Simulation summary

Rh(100) (Fm-3m)/ScRh3(100) (Pm-3m) stack, coincidence cell 2 by r²SCAN+rVV10 => separation work 5.77 J m-2, shortest distance across the interface 2.65 Å, contact potential 0.254 eV
vertical LaOBr/BiOBr heterostructure of monolayers by r²SCAN+rVV10 => interlayer binding energy per unit area 10.3 meV Å⁻², vertical distance between the layers 3.49 Å, interface dipole (ID) -0.0181 eV
Ba2ZrO4(001) (I4/mmm)/MgO(100) (Fm-3m) stack by r²SCAN+rVV10 => separation work 0.809 J m-2, shortest distance across the interface 2.15 Å, dipole-induced potential shift at the interface -1.68 eV
intermetallic Rh7Ir5 in Cmmm by r²SCAN => modulus of rigidity 192 GPa, E-modulus 480 GPa
vertical MgBr2/SnSe2 heterostructure of monolayers by r²SCAN+rVV10 with HSE06 band edges => conduction-band offset (MgBr2 minus SnSe2) 2.91 eV
Ta(110) (Im-3m)/RbDyO2(10-14) (R-3m) stack, coincidence cell 3 by r²SCAN+rVV10 (remark: this method failed a lab check: work of separation) => separation work 1.18 J m-2
Cu3Al(001) (Pmmn)/CdS(10-10) (P6_3mc) stack by r²SCAN+rVV10 (remark: this method failed a lab check: work of separation) => separation work 1.06 J m-2
Rh(111) (Fm-3m)/B4C(010) (Cm) stack by r²SCAN+rVV10 (remark: this method failed a lab check: work of separation) => separation work 4.45 J m-2
Cmcm YSi(111) on P63/mmc Ti(10-11) by r²SCAN+rVV10 => separation work 3.21 J m-2, shortest distance across the interface 2.67 Å, contact potential -0.402 eV
PtTe2(0001) (P-3m1)/SrSiO3(11-1) (C2/c), coincidence cell 3 by r²SCAN+rVV10 with HSE06 band edges (remark: this method failed a lab check: a barrier's change between two metals on one substrate) => n-type SBH 2.68 eV, p-type SBH 3.78 eV
HfO2(010) (Pbca)/Rb2TeCl6(100) (Fm-3m) stack by r²SCAN+rVV10 => separation work 0.460 J m-2, shortest distance across the interface 2.65 Å, dipole-induced potential shift at the interface 2.73 eV
Ag(111) (Fm-3m)/CaGeN2(101) (I-42d) stack by r²SCAN+rVV10 => shortest distance across the interface 2.21 Å, dipole-induced potential shift at the interface 1.57 eV